With PBEsol on r2SCAN geometries, we obtain for a substitutional Fe impurity at the Ir site (Fe_Ir) in IrSi (Pnma, #62) (rich limits set by the pure elements or spontaneous vacancies, ignoring other compounds) (remark: not checked against measurements) a solution energy (Ir-rich, Fe from bulk Fe) of 0.75 eV and a solution energy (Si-rich, Fe from bulk Fe) of -0.71 eV.
Calculations on vacancy-trapped boron in W (Pm-3n, #223) (the lowest of the inequivalent W sites, B next to 8 W, including the vacancy's formation, B taken from α-rhombohedral B) with DFT-r2SCAN (remark: not checked against measurements) yield a solution energy (without zero-point energy) of 2.50 eV.
With DD-PBE0 on r2SCAN geometries, we obtain for an additional cobalt atom in the amorphous La2O3 matrix (charge +2, Fermi level at mid-gap, mean over cells' lowest sites) (remark: not checked against measurements; a learned potential made the glass; the glass settled further in some cells) a solution energy (against a free Co atom) of -4.00 eV.
With RPBE on r2SCAN geometries, we obtain for a substitutional Ir impurity at the Nb site (Ir_Nb) in NbSi2 (P6222, #180) (remark: not checked against measurements) a solution energy (against bulk Ir and bulk Nb) of 1.18 eV.
Calculations on a substitutional Hf impurity at the Si site (Hf_Si) in CoSi2 (Fm-3m, #225) with RPBE on r2SCAN geometries (remark: not checked against measurements) yield a solution energy (against bulk Hf and bulk Si) of 0.56 eV.
Calculations on a substitutional Zn impurity at the N site (Zn_N) in NbN (P-6m2, #187) with optB86b-vdW on r2SCAN geometries (remark: not checked against measurements) yield a solution energy (against bulk Zn and N2) of 8.50 eV.
Calculations on Cr interstitial in hydrogenated amorphous silicon nitride (a-SiN:H, 20 at.% H) (charge +2, Fermi level at mid-gap, mean over cells' lowest sites) with HSE06 on r2SCAN geometries (remark: not checked against measurements; the glass is a bond-switching model; the guest binds to a flaw of the glass in some cells) yield a solution energy (against a free Cr atom) of -1.61 eV.
Calculations on He trapped at a vacancy of Ti in TiAlN2 (I41/amd) (He next to 6 N, one Al atom moved from its own site to a site of Ti, including the vacancy's formation, He taken from He gas, removed Ti referred to the pure element) with DFT-r2SCAN (remark: not checked against measurements) yield a solution energy (without zero-point energy) of 3.40 eV and a solution energy (with zero-point energy) of 3.51 eV.
Calculations on an additional iridium atom in the amorphous Ta3N5 matrix (charge +1, Fermi level at mid-gap, mean over cells' lowest sites) with PBEsol on r2SCAN geometries (remark: not checked against measurements; a learned potential made the glass) yield a solution energy (against bulk Ir) of 0.01 eV and a solution energy (against a free Ir atom) of -8.37 eV.
Calculations on a substitutional La impurity at the Zr site (La_Zr) in ZrSi2 (Cmcm, #63) with optB86b-vdW on r2SCAN geometries (remark: not checked against measurements) yield a solution energy (against bulk La and bulk Zr) of 1.69 eV.
Calculations on O bound to the Al vacancy in V2AlC (P63/mmc, #194) (O next to 2 Al and 2 V, including the vacancy's formation, O taken from O2 gas, removed Al referred to the pure element) with DFT-r2SCAN (remark: not checked against measurements) yield a solution energy (without zero-point energy) of -0.70 eV and a solution energy (with zero-point energy) of -0.67 eV.
Calculations on Cl bound to the C vacancy in WC (P-6m2, #187) (Cl next to 6 W and 8 C, including the vacancy's formation, Cl taken from Cl2 gas, removed C referred to the pure element) with PBEsol on rescaled r2SCAN geometries (remark: not checked against measurements) yield a solution energy (without zero-point energy) of 3.02 eV and a solution energy (with zero-point energy from r2SCAN) of 3.08 eV.
With DFT-r2SCAN, we obtain for an additional rhodium atom in the amorphous Al2SiO5 matrix (charge +2, Fermi level at mid-gap, mean over cells' lowest sites) (remark: not checked against measurements; a learned potential made the glass) a solution energy (against bulk Rh) of 3.89 eV and a solution energy (against a free Rh atom) of -1.52 eV.
Calculations on K on Ti's site in RuTi (Pm-3m) (rich limits set by the pure elements or spontaneous vacancies, ignoring other compounds) with PBEsol on r2SCAN geometries (remark: not checked against measurements; may not be converged with the cell's size) yield a solution energy (Ru-rich, K from bulk K) of 5.10 eV and a solution energy (Ti-rich, K from bulk K) of 6.61 eV.
Calculations on a substitutional Cd impurity at the Nb site (Cd_Nb) in NbAl3 (I4/mmm, #139) with DFT-r2SCAN (remark: not checked against measurements) yield a solution energy (against bulk Cd and bulk Nb) of 3.75 eV.
With PBEsol on rescaled r2SCAN geometries, we obtain for interstitial P in ZrN (Fm-3m) (most stable site, P takes a site of N and pushes that atom out, P next to 1 N, host N displaced off the lattice sites, P taken from P2 gas) (remark: not checked against measurements) a solution energy (without zero-point energy) of 4.70 eV and a solution energy (with zero-point energy from r2SCAN) of 4.77 eV.
With r2SCAN on r2SCAN+rVV10 geometries, we obtain for one H2 molecule in amorphous La2Si2O7 (at one cell's lowest site, centred 2.59 Å from the nearest atom of the undisturbed glass, closest contact H to O 2.36 Å) (remark: not checked against measurements; a learned potential made the glass) a solution energy (from the free gas, negative if bound) of 0.03 eV.
With DFT-r2SCAN, we obtain for Nb on Ta's site in Ta2C (P-3m1) (rich limits set by the pure elements or spontaneous vacancies, ignoring other compounds) (remark: not checked against measurements) a solution energy (Ta-rich, Nb from bulk Nb) of 0.16 eV and a solution energy (C-rich, Nb from bulk Nb) of -0.93 eV.
Calculations on an additional tungsten atom in the amorphous LaAlO3 matrix (charge 0, mean over cells' lowest sites) with HSE06 on r2SCAN geometries (remark: not checked against measurements; a learned potential made the glass) yield a solution energy (against a free W atom) of -2.44 eV.
With RPBE on rescaled r2SCAN geometries, we obtain for a S interstitial (S_i) in MoN (Pnma, #62) (most stable site, S taken from H2S with release of H2) (remark: not checked against measurements; the defect's cell may have distorted, which slightly raises its energy; the small cell strains the interstitial, raising its energy) a solution energy (without zero-point energy) of 4.32 eV and a solution energy (with zero-point energy from r2SCAN) of 4.27 eV.
Calculations on an additional zirconium atom in the amorphous Ta40W35Si25 matrix (relaxed from the largest voids, mean over sites) with PBEsol on r2SCAN geometries (remark: not checked against measurements; a learned potential made the glass; the glass settled further at some sites) yield a solution energy (against bulk Zr) of 1.20 eV.
Calculations on a substitutional Zr impurity at the Ru site (Zr_Ru) in RuAl (Pm-3m, #221) (rich limits set by the pure elements or spontaneous vacancies, ignoring other compounds) with PBEsol on r2SCAN geometries (remark: not checked against measurements) yield a solution energy (Ru-rich, Zr from bulk Zr) of 0.49 eV and a solution energy (Al-rich, Zr from bulk Zr) of -0.76 eV.
With PBEsol on rescaled r2SCAN geometries, we obtain for interstitial C in CoTi (Pm-3m) (most stable site, C next to 2 Co and 4 Ti, C taken from diamond) (remark: not checked against measurements; run without spin, though r2SCAN and PBEsol would make the crystal ferromagnetic) a solution energy (without zero-point energy) of -0.80 eV.
With DD-PBE0 on r2SCAN geometries, we obtain for an additional magnesium atom in the amorphous Ga2O3 matrix (charge +2, Fermi level at mid-gap, mean over cells' lowest sites) (remark: not checked against measurements; a learned potential made the glass) a solution energy (against a free Mg atom) of -6.99 eV.